Relaxed structures from a DFT study of these cases:
- a Ga vacancy with added 2 H near the interface of Al2SiO5 on GaN(0001)
- a Ga vacancy near the interface of Al2SiO5 on GaN(0001)

They can include metastable forms and reference structures, such as a clean host or a free molecule. Learned potentials proposed many of the starting structures, and made any amorphous part.

A periodic cell (Al30Ga74H6N75O76Si15, net moment 1 μB), relaxed in r2SCAN:
276
Lattice="11.4785 0 0 -0.4415 11.47 0 0.5053 -0.5656 23.5528" pbc="T T T"
N 3.593 0.928 0.027
N 7.243 8.611 0.038
N 1 10.139 0.034
N 0.476 1.667 0.057
N 2.702 3.966 0.08
N 8.081 5.556 0.072
N 10.288 7.849 0.056
N 9.388 10.876 0.072
Ga 8.463 0.727 0.497
Ga 5.389 1.499 0.498
Ga 7.576 3.736 0.546
Ga 3.644 7.537 0.537
Ga 10.692 3.005 0.646
Ga 4.513 4.519 0.579
Ga 1.424 5.296 0.627
Ga 9.884 6.007 0.603
Ga 6.703 6.83 0.62
Ga 5.853 9.838 0.558
Ga 2.823 10.559 0.588
Ga 2.251 2.197 0.689
Ga 0.591 8.335 0.65
Ga 8.943 9.085 0.714
Ga -0.324 11.383 0.715
N 8.477 0.69 2.478
N 5.402 1.452 2.477
N 7.604 3.741 2.51
N 4.517 4.503 2.546
N 3.622 7.565 2.532
N 5.852 9.887 2.523
N 2.301 2.198 2.612
N 10.697 2.982 2.591
N 1.435 5.296 2.576
N 9.838 6.042 2.561
N 6.732 6.813 2.578
N 0.568 8.338 2.583
N 8.956 9.105 2.631
N 2.763 10.624 2.551
N -0.338 11.383 2.632
Ga 6.719 0.194 3.168
Ga 3.651 0.931 3.198
Ga 8.917 2.47 3.171
Ga 5.838 3.236 3.168
Ga 2.762 4.003 3.201
Ga 11.153 4.768 3.211
Ga 8.059 5.524 3.167
Ga 4.952 6.288 3.168
Ga 1.887 7.063 3.224
Ga 10.281 7.819 3.224
Ga 7.164 8.602 3.191
Ga 4.085 9.346 3.169
Ga 1.011 10.119 3.233
Ga 9.358 10.902 3.22
Ga 0.538 1.706 3.25
N 6.724 0.188 5.13
N 8.932 2.465 5.128
N 5.84 3.241 5.12
N 8.066 5.521 5.123
N 4.958 6.299 5.128
N 7.166 8.605 5.144
N 4.076 9.358 5.135
N 3.638 0.939 5.157
N 0.549 1.7 5.195
N 2.755 4 5.152
N 11.155 4.76 5.156
N 1.87 7.066 5.169
N 10.274 7.832 5.173
N 0.996 10.126 5.182
N 9.373 10.895 5.167
Ga 6.727 6.801 5.71
Ga 11.582 -0.083 5.826
Ga 8.487 0.693 5.789
Ga 5.399 1.471 5.785
Ga 2.323 2.225 5.819
Ga 10.694 2.979 5.785
Ga 7.601 3.737 5.762
Ga 4.521 4.525 5.832
Ga 1.444 5.272 5.795
Ga 9.832 6.036 5.767
Ga 3.648 7.569 5.757
Ga 0.561 8.346 5.821
Ga 8.933 9.105 5.785
Ga 5.833 9.872 5.779
Ga 2.763 10.629 5.816
N 8.5 0.682 7.742
N 5.393 1.464 7.732
N 10.697 2.974 7.738
N 7.609 3.727 7.718
N 4.512 4.522 7.734
N 1.441 5.276 7.745
N 9.857 6.035 7.713
N 6.821 6.811 7.663
N 3.574 7.617 7.71
N 8.928 9.094 7.742
N 5.826 9.866 7.739
N 11.568 -0.095 7.793
N 2.303 2.211 7.787
N 0.56 8.366 7.779
N 2.753 10.616 7.785
H 5.933 6.408 7.974
H 4.178 6.857 8.032
Ga 6.716 0.203 8.342
Ga 8.102 5.499 8.301
Ga 3.645 0.937 8.4
Ga 0.53 1.7 8.39
Ga 8.936 2.468 8.371
Ga 5.796 3.297 8.355
Ga 2.811 4.036 8.386
Ga 11.17 4.75 8.356
Ga 1.849 7.051 8.398
Ga 10.27 7.825 8.356
Ga 7.156 8.6 8.359
Ga 4.077 9.345 8.436
Ga 9.353 10.868 8.419
Ga 0.992 10.144 8.468
N 8.079 5.539 10.227
N 6.711 0.216 10.27
N 8.945 2.488 10.337
N 5.814 3.256 10.315
N 11.17 4.752 10.313
N 1.884 7.056 10.332
N 10.295 7.81 10.295
N 7.141 8.569 10.292
N 3.636 0.915 10.379
N 0.496 1.688 10.359
N 2.735 4 10.371
N 4.063 9.303 10.384
N 9.306 10.854 10.403
N 0.974 10.171 10.486
N 4.928 6.258 10.684
Ga 5.403 1.458 10.932
Ga 2.279 2.2 10.881
Ga 7.59 3.787 10.851
Ga 9.838 6.035 10.856
Ga 6.758 6.783 10.88
Ga 0.561 8.328 10.944
Ga 5.84 9.879 10.901
Ga 11.482 -0.065 11.049
Ga 8.437 0.711 10.962
Ga 10.696 3.002 10.978
Ga 1.436 5.294 10.969
Ga 8.909 9.021 11.005
Ga 4.483 4.442 11.072
Ga 2.807 10.604 11.115
Ga 3.58 7.574 11.164
H 9.01 8.656 12.485
O 6.004 10.324 12.614
O 2.227 2.073 12.748
O 7.56 3.834 12.703
O 9.794 5.671 12.704
O 6.867 6.435 12.68
O 8.339 1.082 12.834
O 5.446 1.808 12.798
O 0.911 8.181 12.75
O 11.079 0.366 12.907
O 11.098 3.152 12.887
O 4.133 4.134 12.946
O 1.192 5.446 12.877
O 3.54 7.139 12.947
O 3.297 10.417 12.88
Al 7.101 2.259 13.409
Al 0.611 1.77 13.517
Al 11.139 4.825 13.494
Al 8.194 5.423 13.51
Al 3.856 2.224 13.612
Al 2.15 6.629 13.835
Al 9.498 0.181 13.888
O 8.134 10.09 14.019
Si 6.447 10.074 14.105
Si 0.537 8.814 14.186
Al 6.352 7.04 14.292
O 1.327 10.194 14.443
Si 2.867 10.777 14.377
Si 4.279 4.736 14.474
O 10.483 8.884 14.501
O 3.454 0.874 14.644
O 8.127 7.025 14.633
O 5.946 8.646 14.647
O 5.565 5.584 14.833
O 8.758 4.467 14.878
Al 8.825 8.631 14.862
O 7.096 2.404 15.08
O 2.956 5.497 15.126
O 1.143 7.533 15.088
O 6.466 -0.278 15.159
O 0.783 1.728 15.192
O 4.089 3.228 15.161
O 11.195 5.239 15.272
O 9.721 0.754 15.468
O 3.548 10.263 15.844
Si 9.763 4.749 16.034
Al 0.087 6.752 16.447
O 8.615 9.232 16.432
Al 1.06 0.823 16.574
Si 6.667 2.44 16.578
Al 5.608 -0.375 16.653
Al 3.626 2.399 16.777
O 5.304 1.518 16.852
O 10.104 3.362 16.86
O 0.752 10.575 16.876
Al 9.491 1.373 17.013
O 1.773 3.509 16.985
Al 2.777 5.043 16.993
O 9.694 6.108 16.96
O 6.599 3.897 17.216
O 2.684 0.974 17.306
O 1.458 6.184 17.429
O 11.147 8.147 17.414
Al 2.65 10.632 17.391
O 7.774 1.612 17.523
Al 11.712 3.239 17.712
O 3.888 6.611 17.698
O 6.706 6.787 17.726
O 4.006 3.886 17.771
Si 8.137 9.707 17.843
O 6.525 10.138 17.76
O 11.308 1.389 17.886
Si 0.382 9.425 17.976
O 9.359 -0.275 18.24
Al 8.426 6.739 18.232
O 2.017 9.057 18.196
O 4.202 10.806 18.216
Si 5.32 6.904 18.524
Al 2.409 7.33 18.454
Al 5.567 4.087 18.601
O 8.431 8.448 18.835
O 11.312 4.11 19.162
Al 5.436 10.07 19.221
O 11.236 10.196 19.214
Al 10.745 0.152 19.258
O 8.817 5.31 19.273
O 4.964 8.31 19.276
Al 7.542 1.725 19.383
O 9.166 2.542 19.439
O 6.206 2.818 19.637
O 5.389 5.591 19.552
Si 9.755 4.09 19.663
O 7.086 0.08 19.96
O 2.069 6.961 20.057
O 10.684 0.901 20.907
O 5.352 10.026 21.084
O 1.749 -0.372 21.293
O 7.669 1.969 21.341
O 1.42 2.566 21.299
O 10.118 3.81 21.29
O 2.332 4.725 21.305
O 9.391 7.307 21.292
O 6.361 7.498 21.341
O 8.045 9.863 21.338
O 4.615 2.61 21.41
O 0.239 8.645 21.445
O 2.934 9.044 21.356
Al 9.439 2.139 21.543
Si 6.246 2.932 21.514
O 6.705 4.475 21.496
Al 5.68 5.874 21.506
O 0.273 6.017 21.462
Si 2.432 6.352 21.497
O 4.061 6.679 21.5
Al 4.613 8.437 21.528
Si 6.757 10.807 21.477
Al 0.463 4.231 21.565
Al 7.936 8.145 21.688
Al 0.837 0.991 21.755
Al 3.054 3.203 21.788
Si 1.525 9.592 21.81
Si 10.876 7.314 21.851
H 4.049 0.365 22.559
H 8.546 5.002 22.605
H 9.899 10.236 22.606
N 7.182 -0.338 23.252
N 9.472 1.934 23.433
N 6.32 2.693 23.414
N 2.32 6.524 23.366
N 11.699 4.169 23.507
N 5.482 5.719 23.526
N 4.634 8.74 23.492

A periodic cell (Al30Ga74H6N75O76Si15, net moment 1 μB), relaxed in r2SCAN:
276
Lattice="11.4785 0 0 -0.4415 11.47 0 0.5053 -0.5656 23.5528" pbc="T T T"
N 3.59 0.926 0.02
N 10.282 7.852 0.049
N 7.239 8.614 0.036
N 0.998 10.14 0.029
N 0.471 1.667 0.051
N 2.698 3.965 0.073
N 8.075 5.557 0.065
N 9.383 10.878 0.069
Ga 8.455 0.728 0.493
Ga 5.386 1.495 0.495
Ga 7.572 3.737 0.541
Ga 3.644 7.537 0.532
Ga 10.685 3.005 0.64
Ga 4.511 4.518 0.569
Ga 1.419 5.297 0.618
Ga 9.877 6.01 0.597
Ga 6.699 6.832 0.615
Ga 0.586 8.336 0.642
Ga 5.851 9.842 0.557
Ga 2.82 10.56 0.587
Ga 2.248 2.195 0.682
Ga 8.939 9.088 0.714
Ga -0.328 11.384 0.711
N 8.47 0.696 2.477
N 5.4 1.453 2.475
N 7.601 3.747 2.505
N 4.515 4.505 2.535
N 3.62 7.57 2.523
N 5.85 9.893 2.521
N 2.764 10.628 2.548
N 2.298 2.196 2.604
N 10.69 2.984 2.585
N 1.429 5.301 2.565
N 9.829 6.047 2.553
N 6.728 6.821 2.571
N 0.565 8.343 2.576
N 8.95 9.111 2.63
N -0.341 11.387 2.628
Ga 6.715 0.197 3.175
Ga 3.651 0.935 3.203
Ga 0.535 1.711 3.245
Ga 8.91 2.476 3.171
Ga 5.836 3.238 3.161
Ga 2.757 4.003 3.182
Ga 11.143 4.774 3.2
Ga 8.051 5.532 3.166
Ga 4.949 6.292 3.157
Ga 1.885 7.067 3.214
Ga 10.276 7.823 3.216
Ga 7.157 8.607 3.196
Ga 4.085 9.351 3.169
Ga 1.012 10.126 3.228
Ga 9.353 10.91 3.219
N 6.72 0.195 5.141
N 8.923 2.475 5.131
N 5.841 3.245 5.111
N 2.745 4.001 5.125
N 11.139 4.769 5.144
N 8.054 5.536 5.123
N 4.954 6.302 5.111
N 7.159 8.614 5.149
N 4.082 9.365 5.132
N 3.642 0.945 5.166
N 0.546 1.711 5.189
N 1.868 7.069 5.158
N 10.269 7.839 5.162
N 1.003 10.139 5.177
N 9.37 10.909 5.167
Ga 6.712 6.81 5.723
Ga 11.584 -0.072 5.819
Ga 8.481 0.703 5.796
Ga 5.402 1.484 5.799
Ga 2.321 2.235 5.816
Ga 10.689 2.988 5.779
Ga 7.594 3.754 5.766
Ga 4.509 4.526 5.803
Ga 1.435 5.268 5.765
Ga 9.819 6.046 5.766
Ga 3.657 7.568 5.756
Ga 0.559 8.357 5.798
Ga 8.93 9.114 5.778
Ga 5.83 9.882 5.801
Ga 2.773 10.629 5.828
N 10.692 2.987 7.732
N 7.603 3.758 7.725
N 4.486 4.501 7.682
N 1.419 5.264 7.71
N 9.831 6.051 7.715
N 6.776 6.835 7.672
N 3.495 7.712 7.668
N 8.935 9.113 7.73
N 11.576 -0.077 7.786
N 8.492 0.702 7.756
N 5.405 1.49 7.757
N 2.301 2.229 7.783
N 0.551 8.385 7.75
N 5.829 9.886 7.772
N 2.772 10.629 7.803
H 5.857 6.515 8.002
Ga 11.152 4.765 8.347
Ga 8.063 5.54 8.324
Ga 1.835 7.035 8.306
Ga 10.269 7.839 8.342
Ga 6.714 0.222 8.371
Ga 3.647 0.966 8.399
Ga 0.533 1.72 8.386
Ga 8.931 2.497 8.364
Ga 5.788 3.347 8.366
Ga 2.809 4.064 8.384
Ga 7.169 8.606 8.364
Ga 9.361 10.884 8.406
Ga 4.093 9.327 8.498
Ga 1.003 10.158 8.452
N 1.794 7.034 10.245
N 6.724 0.287 10.348
N 8.953 2.535 10.331
N 5.793 3.371 10.328
N 11.171 4.777 10.308
N 8.077 5.59 10.257
N 10.333 7.831 10.277
N 7.195 8.602 10.287
N 3.641 0.982 10.371
N 0.513 1.726 10.355
N 2.765 4.062 10.375
H 2.791 7.179 10.408
N 4.109 9.391 10.44
N 9.327 10.887 10.384
N 0.999 10.209 10.476
N 4.891 6.489 10.793
Ga 8.49 0.767 10.945
Ga 5.384 1.575 10.926
Ga 2.295 2.265 10.885
Ga 7.588 3.832 10.854
Ga 9.846 6.069 10.857
Ga 0.584 8.379 10.938
Ga 5.93 9.953 10.864
Ga 11.498 -0.032 11.035
Ga 10.706 3.031 10.971
Ga 1.432 5.289 10.972
Ga 6.732 6.812 10.959
Ga 8.95 9.04 10.987
Ga 4.496 4.678 11.094
Ga 2.825 10.675 11.098
Ga 4.272 7.968 11.816
H 9.094 8.687 12.464
O 5.785 9.443 12.637
O 7.607 3.813 12.705
O 9.849 5.674 12.707
O 0.875 8.188 12.735
O 8.291 1.024 12.818
O 5.435 1.831 12.804
O 2.219 2.082 12.751
O 6.956 6.446 12.793
O 11.045 0.379 12.885
O 11.121 3.168 12.879
O 1.246 5.479 12.888
O 3.34 10.519 12.868
O 4.113 4.186 12.978
O 3.526 7.399 13.324
Al 7.103 2.252 13.403
Al 0.593 1.761 13.514
Al 11.195 4.832 13.491
Al 8.263 5.4 13.504
Al 3.842 2.25 13.617
Al 9.455 0.117 13.867
Al 2.129 6.647 13.943
O 8.011 10.036 13.935
Si 6.351 9.84 14.118
Si 0.5 8.854 14.153
O 10.449 9.079 14.413
O 1.338 10.208 14.392
Si 2.864 10.809 14.371
Si 4.273 4.737 14.518
Al 6.48 6.948 14.475
O 3.428 0.905 14.673
O 8.265 7.001 14.724
Al 8.838 8.657 14.846
O 8.737 4.436 14.896
O 5.574 5.538 14.916
O 6.059 8.521 14.984
O 5.839 11.099 14.953
O 7.118 2.331 15.078
O 1.016 7.549 15.092
O 0.742 1.699 15.192
O 4.088 3.221 15.179
O 2.935 5.478 15.176
O 11.2 5.197 15.272
O 9.664 0.7 15.444
O 3.513 10.247 15.825
Si 9.769 4.708 16.029
O 8.688 9.332 16.391
Al 11.526 6.725 16.484
Al 1.057 0.8 16.57
Si 6.668 2.407 16.568
Al 5.147 11.047 16.573
O 5.314 1.465 16.815
Al 3.634 2.354 16.765
O 10.094 3.315 16.849
O 0.739 10.546 16.852
Al 9.487 1.348 16.986
O 1.75 3.483 16.991
Al 2.757 5.005 17.021
O 9.72 6.056 16.979
O 6.575 3.862 17.201
O 2.675 0.946 17.314
O 1.445 6.171 17.433
O 11.114 8.13 17.439
Al 2.642 10.606 17.385
O 7.779 1.6 17.52
Al 11.695 3.208 17.717
O 3.877 6.577 17.707
O 6.709 6.738 17.686
O 6.529 10.157 17.681
O 3.991 3.838 17.785
Si 8.142 9.723 17.799
O 11.302 1.364 17.879
Si 0.366 9.411 17.969
O 9.35 -0.271 18.247
Al 8.421 6.717 18.219
O 2.003 9.038 18.186
O 4.207 10.771 18.173
Si 5.328 6.882 18.497
Al 2.403 7.314 18.452
Al 5.558 4.063 18.596
O 8.404 8.442 18.769
O 11.292 4.101 19.151
O 5.004 8.301 19.226
Al 5.455 10.063 19.177
O 11.237 10.195 19.207
Al 10.74 0.146 19.257
O 8.8 5.303 19.28
Al 7.539 1.706 19.372
O 9.152 2.537 19.453
O 5.401 5.577 19.538
O 6.204 2.799 19.632
Si 9.742 4.085 19.668
O 7.082 0.055 19.927
O 2.059 6.959 20.058
O 10.68 0.896 20.904
O 5.349 10.015 21.057
O 1.748 -0.372 21.288
O 7.654 1.931 21.337
O 1.412 2.568 21.293
O 10.11 3.805 21.292
O 2.326 4.727 21.302
O 9.386 7.322 21.276
O 6.36 7.495 21.335
O 8.041 9.862 21.326
O 4.606 2.604 21.402
O 0.239 8.644 21.44
O 2.933 9.039 21.351
Al 9.427 2.131 21.533
Si 6.239 2.917 21.507
O 6.703 4.46 21.488
Al 5.684 5.868 21.492
O 0.249 6.011 21.451
Si 2.439 6.353 21.492
O 4.066 6.678 21.482
Al 4.614 8.439 21.533
Si 6.748 10.802 21.459
Al 0.453 4.231 21.567
Al 7.93 8.147 21.691
Al 0.833 0.989 21.75
Al 3.047 3.202 21.781
Si 10.87 7.316 21.842
Si 1.524 9.591 21.805
H 4.048 0.363 22.552
H 8.541 5.001 22.597
H 9.892 10.237 22.603
N 7.174 -0.344 23.24
N 9.464 1.933 23.426
N 6.316 2.688 23.408
N 2.319 6.526 23.355
N 11.693 4.17 23.505
N 5.48 5.718 23.515
N 4.633 8.741 23.488

A periodic cell (Al30Ga74H6N75O76Si15, charge +1), relaxed in r2SCAN:
276
Lattice="11.4785 0 0 -0.4415 11.47 0 0.5053 -0.5656 23.5528" pbc="T T T"
N 3.586 0.93 0.025
N 7.237 8.613 0.034
N 0.993 10.141 0.035
N 0.468 1.669 0.059
N 2.694 3.968 0.078
N 8.073 5.559 0.072
N 10.282 7.851 0.059
N 9.382 10.878 0.074
Ga 8.459 0.731 0.494
Ga 5.383 1.498 0.493
Ga 7.571 3.737 0.541
Ga 3.631 7.543 0.522
Ga 5.848 9.842 0.547
Ga 10.685 3.01 0.641
Ga 4.503 4.517 0.573
Ga 1.413 5.299 0.618
Ga 9.877 6.009 0.601
Ga 6.697 6.834 0.609
Ga 0.583 8.339 0.649
Ga 2.815 10.563 0.579
Ga 2.242 2.198 0.683
Ga 8.936 9.087 0.712
Ga -0.331 11.385 0.713
N 8.474 0.691 2.478
N 5.398 1.45 2.476
N 7.601 3.742 2.507
N 4.511 4.501 2.544
N 3.615 7.567 2.525
N 5.849 9.887 2.517
N 2.757 10.626 2.546
N 2.295 2.196 2.611
N 10.693 2.982 2.591
N 1.427 5.296 2.573
N 9.829 6.041 2.563
N 6.724 6.813 2.572
N 0.56 8.338 2.584
N 8.948 9.102 2.633
N -0.343 11.382 2.634
Ga 6.718 0.193 3.163
Ga 3.648 0.931 3.192
Ga 0.532 1.705 3.247
Ga 8.913 2.47 3.169
Ga 5.837 3.233 3.154
Ga 2.752 4.002 3.186
Ga 11.143 4.768 3.209
Ga 8.047 5.525 3.165
Ga 4.946 6.29 3.151
Ga 1.878 7.063 3.215
Ga 10.273 7.818 3.225
Ga 7.155 8.598 3.187
Ga 4.082 9.351 3.156
Ga 1.006 10.119 3.231
Ga 9.352 10.901 3.22
N 6.725 0.189 5.128
N 8.932 2.463 5.127
N 5.844 3.235 5.11
N 2.747 3.997 5.144
N 8.054 5.519 5.123
N 4.948 6.295 5.115
N 7.156 8.6 5.141
N 4.076 9.364 5.122
N 3.638 0.939 5.154
N 0.548 1.698 5.195
N 11.148 4.761 5.158
N 1.865 7.064 5.162
N 10.269 7.829 5.176
N 0.994 10.123 5.182
N 9.37 10.889 5.168
Ga 3.639 7.581 5.736
Ga 11.579 -0.087 5.828
Ga 8.49 0.692 5.79
Ga 5.399 1.466 5.777
Ga 2.32 2.219 5.814
Ga 10.693 2.977 5.786
Ga 7.605 3.735 5.761
Ga 4.522 4.517 5.778
Ga 1.436 5.274 5.791
Ga 9.816 6.035 5.772
Ga 6.71 6.797 5.753
Ga 0.555 8.345 5.821
Ga 8.923 9.1 5.791
Ga 5.832 9.874 5.777
Ga 2.76 10.628 5.813
N 6.859 6.833 7.644
N 8.508 0.687 7.741
N 5.396 1.463 7.726
N 10.705 2.973 7.738
N 7.616 3.724 7.718
N 4.492 4.406 7.679
N 1.442 5.274 7.742
N 9.849 6.028 7.716
N 3.597 7.623 7.685
N 8.944 9.099 7.746
N 5.833 9.874 7.736
N 11.578 -0.098 7.792
N 2.312 2.207 7.784
N 0.576 8.354 7.779
N 2.757 10.62 7.781
H 4.314 6.941 7.934
Ga 6.734 0.199 8.348
Ga 8.05 5.52 8.31
Ga 3.652 0.931 8.411
Ga 0.53 1.696 8.398
Ga 8.947 2.47 8.378
Ga 5.838 3.273 8.373
Ga 2.775 4.022 8.408
Ga 11.164 4.747 8.367
Ga 1.879 7.045 8.402
Ga 10.276 7.818 8.359
Ga 7.152 8.572 8.362
Ga 4.087 9.351 8.435
Ga 9.359 10.871 8.428
Ga 0.998 10.139 8.474
H 4.886 6.14 9.501
N 8.082 5.538 10.236
N 6.72 0.217 10.269
N 8.956 2.485 10.339
N 5.823 3.257 10.32
N 11.179 4.749 10.315
N 1.904 7.049 10.329
N 10.308 7.806 10.297
N 7.148 8.564 10.302
N 3.646 0.909 10.381
N 0.507 1.687 10.361
N 2.749 4 10.376
N 4.076 9.29 10.381
N 9.316 10.854 10.406
N 4.936 6.237 10.516
N 0.985 10.166 10.486
Ga 5.411 1.454 10.943
Ga 2.289 2.195 10.892
Ga 7.607 3.786 10.863
Ga 9.84 6.032 10.861
Ga 6.752 6.776 10.903
Ga 0.579 8.321 10.947
Ga 5.849 9.879 10.904
Ga 8.447 0.71 10.97
Ga 10.705 3 10.988
Ga 1.44 5.295 10.981
Ga 8.916 9.019 11.002
Ga 11.492 -0.068 11.057
Ga 4.5 4.45 11.104
Ga 2.817 10.589 11.122
Ga 3.615 7.544 11.162
H 9.029 8.655 12.483
O 6.016 10.341 12.611
O 7.572 3.826 12.708
O 9.797 5.67 12.705
O 6.85 6.406 12.688
O 0.936 8.176 12.749
O 8.351 1.078 12.837
O 5.456 1.81 12.8
O 2.238 2.08 12.752
O 11.092 0.366 12.908
O 11.105 3.152 12.889
O 1.193 5.444 12.879
O 3.559 7.092 12.929
O 3.31 10.404 12.882
O 4.154 4.143 12.951
Al 7.114 2.254 13.416
Al 0.62 1.772 13.523
Al 11.14 4.825 13.504
Al 8.197 5.423 13.517
Al 3.866 2.221 13.62
Al 2.16 6.631 13.831
Al 9.51 0.175 13.892
O 8.142 10.083 14.018
Si 6.454 10.073 14.103
Si 0.546 8.811 14.183
Al 6.356 7.036 14.298
O 1.332 10.194 14.439
Si 2.874 10.771 14.379
Si 4.285 4.742 14.485
O 10.489 8.877 14.486
O 3.461 0.868 14.64
O 8.132 7.025 14.632
O 5.944 8.644 14.631
O 8.77 4.464 14.88
O 5.569 5.585 14.858
Al 8.834 8.625 14.869
O 7.108 2.402 15.085
O 2.956 5.496 15.127
O 1.153 7.534 15.085
O 6.476 -0.281 15.16
O 0.791 1.737 15.196
O 4.091 3.228 15.161
O 11.199 5.242 15.278
O 9.732 0.752 15.47
O 3.555 10.261 15.844
Si 9.767 4.752 16.043
Al 0.092 6.757 16.443
O 8.62 9.229 16.436
Al 1.066 0.837 16.582
Si 6.677 2.442 16.581
Al 5.612 -0.376 16.651
Al 3.638 2.402 16.782
O 5.313 1.521 16.855
O 10.107 3.371 16.88
O 0.755 10.587 16.875
Al 9.497 1.368 17.016
O 1.768 3.513 17.003
Al 2.772 5.045 16.993
O 9.693 6.114 16.963
O 6.611 3.899 17.221
O 2.693 0.981 17.308
O 1.457 6.187 17.43
O 11.15 8.156 17.402
Al 2.653 10.638 17.39
O 7.782 1.615 17.53
Al 11.711 3.247 17.735
O 3.888 6.621 17.698
O 6.704 6.796 17.726
O 4.012 3.895 17.766
Si 8.14 9.707 17.846
O 6.527 10.137 17.762
O 11.308 1.395 17.895
Si 0.383 9.432 17.97
O 9.362 -0.275 18.24
Al 8.426 6.745 18.228
O 2.019 9.064 18.192
O 4.206 10.81 18.214
Al 2.406 7.338 18.447
Si 5.317 6.915 18.52
Al 5.571 4.096 18.595
O 8.43 8.45 18.843
O 11.312 4.113 19.194
Al 5.437 10.077 19.22
O 11.239 10.196 19.214
Al 10.747 0.15 19.261
O 8.808 5.316 19.276
O 4.962 8.314 19.289
Al 7.538 1.73 19.383
O 9.158 2.549 19.461
O 6.204 2.83 19.643
O 5.388 5.599 19.552
Si 9.744 4.099 19.674
O 7.087 0.085 19.96
O 2.068 6.972 20.052
O 10.676 0.903 20.91
O 5.35 10.032 21.085
O 1.743 -0.364 21.297
O 7.655 1.969 21.35
O 1.41 2.569 21.299
O 10.101 3.826 21.304
O 2.328 4.726 21.298
O 9.389 7.298 21.295
O 6.355 7.5 21.344
O 8.043 9.866 21.341
O 4.604 2.597 21.412
O 0.23 8.653 21.448
O 2.927 9.052 21.357
Al 9.429 2.145 21.536
Si 6.231 2.926 21.51
Al 0.454 4.232 21.546
O 6.678 4.477 21.511
Al 5.662 5.882 21.477
O 0.292 6.031 21.47
Si 2.409 6.353 21.492
O 4.047 6.682 21.505
Al 4.604 8.442 21.511
Si 6.755 10.812 21.475
Al 7.934 8.146 21.676
Al 0.826 0.994 21.756
Al 3.045 3.202 21.782
Si 1.517 9.599 21.808
Si 10.875 7.32 21.852
H 4.042 0.371 22.556
H 8.546 5.007 22.604
H 9.891 10.237 22.607
N 7.178 -0.337 23.253
N 9.465 1.937 23.431
N 6.311 2.695 23.418
N 2.312 6.526 23.368
N 11.691 4.173 23.503
N 5.474 5.72 23.533
N 4.628 8.743 23.488
